DFT results

1. α-As$_2$Te$_3$ (C2/m), H$_\text{Te}$ defect, Wyckoff letter i, multiplicity 4, bonded to 3 As, mean bond length 2.80 Å: r²SCAN+rVV10 with HSE06 band edges (remark: a lower state may be missing; spin-orbit coupling matters here, and is left out; this method missed its lab check) (+/-) charge transition level above the VBM 0.59 eV, (+/-) charge transition level below the CBM 0.17 eV
2. gas-phase ion-pair formation e⁻ + Si(iBu)Cl2 → SiCl2⁻ + iBu⁺ (rearranged) + e⁻: PBE0-D3(BJ)//ωB97X-D3(BJ) (remark: not checked against measurements) thermodynamic threshold energy at 0 K 7.21 eV
3. reaction W((CH3)3CN)2(N(CH3)2)2* + O* → W(CH3C(CH2)(CH3)N)((CH3)3CN)(N(CH3)2)2* + OH* on W(110): harmonic transition-state theory on RPBE//rev-vdW-DF2 200 °C forward rate constant per site at unit coverages, log10(k/s⁻¹) -3.6, 300 °C forward rate constant per site at unit coverages, log10(k/s⁻¹) -0.8, 400 °C forward rate constant per site at unit coverages, log10(k/s⁻¹) 1.2, log10 of the backward rate constant in site⁻¹ s⁻¹ at 300 °C and unit coverages 5.7
4. B-Ta$_2$O$_5$, P$_\text{i}$ defect: DFT (r2SCAN) Q$_{Bader}$(P), q = +5 3.86 e, Q$_{Bader}$(P), q = +3 2.61 e, Q$_{Bader}$(P), q = -1 0.19 e, Q$_{Bader}$(P), q = -3 -0.88 e
5. OH-terminated amorphous Al$_2$O$_3$ (7.2 OH nm⁻²), surface Al atom (bonded to 5 O, and to N of the adsorbate; 1.8 Å below the adsorbate-free surface's top heavy atom) beside intact adsorbed HNEt2, adsorbate coverage of 0.90 per nm²: PBEsol ΔSCF on r²SCAN+rVV10 geometries (remark: one small patch, and a learned potential made the glass; the surface is metastable, as it has a lower form; its calibration, in a metal, may not carry over) Al 2p3/2 core-electron binding energy (CEBE) from the adsorbate-free substrate's vacuum level on a scale anchored to one measured line 79.49 eV
6. vitreous MgSiO$_3$, reaction Si-O + HF → Si-F + H-O of one molecule with one Si-O bond, for cleavage of one typical Si–O bond of length 1.62 Å, Si center bound to 4 O, departing O bound to 1 Si and 2 Mg, angles at O of 98° and 130° to the bond: r²SCAN+rVV10 (remark: a learned potential made the glass; other bonds change too) ZPE correction to the energy of the reactant complex (relative to the isolated molecule and pristine glass) 0.05 eV, ΔZPE of reaction (vs. free molecule + bare glass) 0.10 eV
7. RhCl(PF₃)₂ + Si₂H₆ → Rh(SiH₃)(PF₃)₂ + SiH₃Cl (silylation, gas phase): ωB97X-D3(BJ) molar reaction entropy Δ$_r$S at T = 298 K and p = 1 bar 1.1 J/(mol K), ZPE contribution to the enthalpy of reaction 1.8 kJ mol⁻¹
8. amorphous In-Ga oxide (In:Ga = 1:5), O atom (bonded to 1 In and 2 Ga; 3.32 Å from the defect) at interstitial H (charge -1; as a hydroxyl; nearest metals Ga at 2.5 Å, In at 2.6 Å, Ga at 2.7 Å, Ga at 3.0 Å and Ga at 3.1 Å): HSE06 on r²SCAN geometries (remark: such values missed their lab check; a learned potential made the glass; metals trap two of the electrons, and in HSE06 such forms are almost never as stable as charge +1) C_Q(¹⁷O) 4.61 MHz
9. O interstitial in amorphous Ga-Zn-O (Ga:Zn = 1:2), local structure when q = 0: peroxide unit, one O bound to Ga/Zn at 1.90/2.08 Å, the other to Zn/Zn at 1.92/1.98 Å, E$_C$ − E$_F$ = 0, energy referred to ½O$_2$: DFT (r2SCAN) (remark: a learned potential made the glass; not checked against measurements, and a related check on crystals missed; one site in one model) E$_{form}$, charge state 0 0.30 eV, E$_{form}$, charge state -2 -1.41 eV
10. amorphous form of HfF$_4$, reaction Hf(OCH3)* + F* + CH3OH(g) → Hf(OCH3)2* + HF(g) at a top Hf atom (originally bonded to 6 F), surface unit cell of 1.39 nm²: r²SCAN+rVV10 (remark: not checked against measurements; one site of one small amorphous model) ΔE$_{uptake}$ of the ligand 0.07 eV
11. amorphous InGaZnO$_4$ surface with an OH density of 6.9 nm⁻², reaction O-H* + O-SiMe2(NMe2)* → (O)2SiMe2* + HNMe2 (later ligand exchange; following O-H* + SiMe2(NMe2)2 → O-SiMe2(NMe2)* + HNMe2; the grafted Si is bonded to one O of the surface), surface cell area 1.16 nm²: HSE06-D3(BJ)//r²SCAN+rVV10 (remark: r2SCAN+rVV10 missed its lab check on barriers; a higher saddle may lie on the way; may be largely strain; one patch of a glass that a learned potential made; the saddle covers only part of the step) barrier height 1.25 eV
12. the aqueous equilibrium [Co(H2O)6]³⁺ + HO2⁻ ⇌ [Co(HO2)(H2O)5]²⁺ + H2O, ligand, in any protonation state: peroxide: PBE0-D3(BJ)/SMD//B3LYP-D4 with no outer waters (remark: the same calculation in ωB97M-V/SMD missed its lab check; the method's mean absolute error on like measurements is 8.8 log units; a ligand is largely a radical, so the oxidation state is only formal) log10 K$_{assoc}$ at T = 25 °C 45.5
13. 4H-SiC (space group P6₃mc) in which Sn replaces 2.78% of the C atoms (1.3×10²¹ cm⁻³), dopants: neutral and periodic, site: hexagonal, neighbors: 4 Si, lattice: undoped r2SCAN, site symmetry: 3m, SOC: off: DFT (r2SCAN) (remark: not checked against measurements; another form is close in energy, and other methods may prefer it; the valence band edge is ill-defined) calculated mean energy of the lowest impurity band in the gap (above the valence band edge) 0.34 eV, calculated bottom of the lowest impurity band in the gap (above the valence band edge) 0.09 eV, calculated top of the lowest impurity band in the gap (above the valence band edge) 0.45 eV, filling of the lowest impurity band in the gap 100 %, share on Sn of the lowest impurity band in the gap 34 %, share on Sn's neighbors of the lowest impurity band in the gap 22 %
14. O/GaN(10$\bar{1}$0) (atomic adsorption, surface precovered with one NH$_2$ per top Ga and one H per top N), 1.01 adsorbates per nm²: ωB97M-V//r²SCAN+rVV10 (remark: not checked against measurements; at best metastable, as a reacted form is lower in r2SCAN+rVV10) energy of adsorption, negative when adsorption is favorable -2.65 eV, adsorption energy per half O$_2$ molecule consumed, free O$_2$ as reference 0.02 eV
15. MoO(NH)(OH)* → MoO(NH)* + OH* on the Mo/N-terminated β-Mo$_2$N(001) surface: rev-vdW-DF2 (remark: this method puts whole depositions too far uphill) energy of reaction with all species adsorbed separately -0.04 eV
16. near-interfacial (V_O + N) defect in the a-Al$_2$O$_3$/bixbyite In$_2$O$_3$(001) heterostructure, at a depth of 2.4 Å from interface 1 in bixbyite In$_2$O$_3$: hybrid DFT (HSE06) (remark: one site in one model; not checked against measurements) passivation energy (negative if exothermic) referenced to molecular N$_2$, for E$_F$ at mid-gap in bixbyite In$_2$O$_3$ 3.22 eV, passivation reaction energy (negative if exothermic) from NH3, releasing 3/2 H2 (Fermi level at mid-gap of bixbyite In2O3) 4.33 eV